Computed values

crystal & system & functional & working capacity [mmol/g] \\
\hline
LAU-framework SiO2 at a temperature of 385 K and a pressure of 3 bar & 20% Xe in Kr, emptied to 0.02 bar & the DFT code (rVV10) & 1.16 \\